Calculated properties

Crystal & Symmetry & Theory & Tuned share of exact exchange at short range [%] & Spread of the Wannier function that it's tuned on [Å²] \\
\hline
GaMgAgSe₃ & C222 & an optimally tuned hybrid (PBE-based) & 30.7 & 2.32 \\
ZnHfN2 & P3m1 & an optimally tuned hybrid (PBE-based) & 19.2 & 1.79 \\
LuCuO2 & R-3m & an optimally tuned hybrid (PBE-based) & 27.7 & 1.16 \\
ullmannite-type IrBiSe & - & an optimally tuned hybrid (PBE-based) & 16.4 & 5.01 \\
lead hydroxybromide & C2/m & an optimally tuned hybrid (PBE-based) & 38.2 & 2.39 \\
Y2ZrO5 & C2/c & an optimally tuned hybrid (PBE-based) & 25.4 & 1.18 \\
Nb₂Sr₃O₈ & R-3m & an optimally tuned hybrid (PBE-based) & 25.2 & 1.13 \\
Cd₂AgBS₄ & Pmn2₁ & an optimally tuned hybrid (PBE-based) & 27.2 & 2.59 \\
NbAs₃O₈ & Pc & an optimally tuned hybrid (PBE-based) & 23.5 & 0.99 \\
AgCdInSe3 & C2221 & an optimally tuned hybrid (PBE-based) & 31.1 & 2.43 \\
HgMoO4 & C2/c & an optimally tuned hybrid (PBE-based) & 20.1 & 1.04 \\
CsAs₅S₈ & Cm & an optimally tuned hybrid (PBE-based) & 22.0 & 2.28 \\
ScSrIO₆ & P312 & an optimally tuned hybrid (PBE-based) & 28.0 & 1.35 \\
chalcopyrite CuAlSe2 & I-42d & an optimally tuned hybrid (PBE-based) & 27.3 & 3.39 \\
HfSr₆O₈ & Fm-3m & an optimally tuned hybrid (PBE-based) & 28.5 & 1.30 \\
delafossite copper aluminum oxide & R-3m & an optimally tuned hybrid (PBE-based) & 26.0 & 0.91 \\
chalcopyrite copper aluminum ditelluride & - & an optimally tuned hybrid (PBE-based) & 25.8 & 5.64 \\
Zn3BeSe4 & I-42m & an optimally tuned hybrid (PBE-based) & 34.9 & 2.87 \\
Ruddlesden-Popper barium orthostannate & - & an optimally tuned hybrid (PBE-based) & 23.2 & 1.52 \\
chalcopyrite copper indium sulfide & I-42d & an optimally tuned hybrid (PBE-based) & 25.0 & 3.80 \\
ilmenite-type zinc metagermanate & - & an optimally tuned hybrid (PBE-based) & 25.7 & 0.93 \\
cadmium diarsenide & I4₁22 & an optimally tuned hybrid (PBE-based) & 22.4 & 4.38 \\
HgAg₂GeSeS₃ & Pc & an optimally tuned hybrid (PBE-based) & 24.9 & 2.26 \\
CdHgMg₂Se₄ & I-42m & an optimally tuned hybrid (PBE-based) & 35.8 & 2.83 \\
WMg₃N₄ & Pmn2₁ & an optimally tuned hybrid (PBE-based) & 20.5 & 1.63 \\
Li2SrSiTe4 & I-42m & an optimally tuned hybrid (PBE-based) & 37.1 & 3.07 \\
GaZnCuSe₃ & Cm & an optimally tuned hybrid (PBE-based) & 32.0 & 2.53 \\